Formula, Symmetry, Theory, Average volume per atom [Å³/atom]
Au1 Sb1 Te1, C2/m, HSEsol+SOC, 26
Bi1 Ca1 Li1, Pnma, PBEsol, 25
Ir1 Ru5, P-62m, PBEsol, 13
HfTi2Te3, P-62c, r2SCAN, 22
C1 Co3 Sn1, R-3m, r2SCAN, 11
Al1 Cd1 Y1, Cmcm, PBEsol, 22
Ge3 Ti4 W1, I4/mcm, PET-OMAD-S (machine-learned potential), 15
Au1 Sr2, Pnnm, r²SCAN+SOC, 41